AM05 run on Pd2P (space group Fm-3m) finished: density of states within about 0.2 eV of the Fermi level = 0.670 states/eV per atom, mean Fermi velocity = 5.845 10⁵ m/s
DFT-PBEsol run on W4Ni9 (space group R-3m) finished: density of states within about 0.4 eV of the Fermi level = 1.160 states/eV per atom
DFT-PBEsol run on RhPdAs, (100) surface slab, approximately 8 Å thick, indexed in the ordered unit cell, with Cu on the outermost Rh sites finished: work function = 4.90 eV
r2SCAN+rVV10+SOC run on LaRhAsO (space group No. 129), v_La× defect, vs. pure elements, 32 atoms/cell (remark: doubtful: it includes the strain energy of another functional's geometry) finished: defect formation energy = 6.76 eV